Computed values

Formula, Space group, System, Theory, Result
Rb2CaH4, I4/mmm, -, an optimally tuned hybrid (PBE-based), tuned short-range exact-exchange mixing parameter 45.1 %; mean-square spread of the Wannier orbital chosen for optimal tuning 1.82 Å²
HeY2O3, "Ia-3, #206", spin-restricted, r²SCAN, volume per atom 12.8 A^3/atom